We ran DFT (r2SCAN) on the Pd-Ag-Zn compound Pd2AgZn2 in P4/mbm, No. 127 and found that its spectral position of the reflectivity minimum is 520 nm and its dip reflectance is 50 %.

We ran DFT (r2SCAN) on the Ti-Cu-Au compound TiCu4Au in F-43m, No. 216 and found that its spectral position of the reflectivity minimum is 410 nm and its dip reflectance is 52 %.

We ran DFT (r2SCAN) on the Mg-Au-Zn-Al compound Mg2Au4ZnAl in R-3m, No. 166 and found that its spectral position of the reflectivity minimum is 720 nm and its dip reflectance is 70 %.

We ran DFT (r2SCAN) on the Ca-Zn-Al compound Ca2ZnAl in P4/mmm, No. 123 and found that its spectral position of the reflectivity minimum is 630 nm and its dip reflectance is 44 %.